Computed values

formula & space group & system & experimental value & method & remark & result \\
\hline
Mg2SeTe & P3m1 & +6.75% shear strain between [0001] and [1-100] & - & DFT-PBEsol & without LO-TO splitting & highest optical phonon frequency at Γ 292 cm⁻¹ \\
TiMo & Cmmm & - & - & SCAN+rVV10 & - & DOS near E_F (about ±0.2 eV) 1.107 states/eV per atom; ⟨v_F⟩ 4.632 10⁵ m/s \\
La2In2Se5S & Cm & - & - & r2SCAN+D3(BJ) & - & calculated bandgap 0.54 eV \\
orthorhombic Nb2Ti2C3N & Cmmm & - & - & DFT-r2SCAN & - & a-axis lattice constant 6.226 Å; length of lattice vector b 8.773 Å; lattice constant c 3.102 Å; ρ_calc 6.499 g/cc; mean NN distance 2.173 Å \\
tetragonal Cu2BeGeS4 & I-42m & - & - & DFT-HSE06 & - & calculated bandgap 1.64 eV \\
orthorhombic RuSbAs & Pmn2_1 & - & - & DFT-PBEsol & - & lowest zone-center optical phonon frequency (negative if imaginary) 95.00 cm⁻¹ \\
rhombohedral ordered In0.5Al0.5N & R3m & (10-10) plane strained biaxially by +1.6%, remaining dimensions unchanged & In0.5Al0.5N (alloy, wurtzite, P63mc): optical gap = 2.56 eV (film, sputtered on sapphire, degenerate n-type 10^20-10^21 cm-3, Burstein-Moss shifted) & GW (G₀W₀@HSE06) & - & calculated bandgap 2.05 eV \\
tetragonal SnZn2AuCa & I4mm & - & - & LAK & doubtful: it includes the strain energy of another functional's geometry & formation enthalpy -0.35 eV/atom \\
orthorhombic Au2RbPSe4 & I222 & under 1.5 GPa & - & DFT-HSE06 & - & a-axis lattice constant 6.406 Å; length of lattice vector b 8.082 Å; lattice constant c 8.673 Å; ρ_calc 6.111 g/cc; mean NN distance 2.442 Å \\
tetragonal Co2YSi2 & I4/mmm & - & - & PET-OMat-S (machine-learned potential) & - & lowest zone-center optical phonon frequency (negative if imaginary) 172.7 cm⁻¹ \\
tetragonal ordered Sc0.625Al0.375N & P4mm & - & - & DFT-r2SCAN & - & formation enthalpy -1.80 eV/atom \\
rhombohedral GaAuSrBa & R3m & - & - & DFT-PBEsol & - & bulk modulus 18 GPa \\
B2 AlRu & Pm-3m & - & - & DFT-PBEsol & - & electron-phonon interaction constant lambda 0.359; electron mean free path at 300 K 8.977 nm \\
hexagonal Co5Cu & P-62m & - & - & DFT-r2SCAN & - & bulk modulus 214 GPa \\
rhombohedral Cd2Sc2C & R-3m & - & - & DFT-PBEsol & - & DOS near E_F (about ±0.2 eV) 0.594 states/eV per atom; arithmetic mean of the Voigt and Reuss shear moduli 34.49 GPa; Young's modulus E in the Hill approximation 89.53 GPa; c11 135.2 GPa; c12 55.90 GPa; c13 40.03 GPa \\
beta-Sn & I41/amd & - & - & optB88-vdW & - & basal-plane ρλ 7.957 10⁻¹⁶ Ω m²; ρ × λ parallel to the c axis 9.917 10⁻¹⁶ Ω m² \\